crystal, space group, system, functional, remark, highest phonon wavenumber at q = 0 (without LO–TO splitting) [cm^-1]
C₄F₁₂P₂, P1̄, 1 GPa, r2SCAN+D3(BJ), without LO-TO splitting, 1191